Computed values

Crystal & Space group & System & Functional & Calculated widest band gap in the vicinity of the Fermi level [eV] & Calculated occupied-unoccupied gap [eV] \\
\hline
TiSi3O8 & P3 & neutral O vacancy (site 4 of 4), 36 atoms per supercell & HSE06 hybrid DFT & 5.455 & 5.455 \\
ordered InP0.875As0.125 & Amm2 & neutral As antisite on the In site (site 1 of 6), 32 atoms per supercell & HSE06 hybrid DFT & 0.397 & 0.397 \\